According to WC, KSbF6 (P42/mcm) (at 5 GPa) has a hole conductivity effective mass (directional harmonic mean) of 4.956 m_0.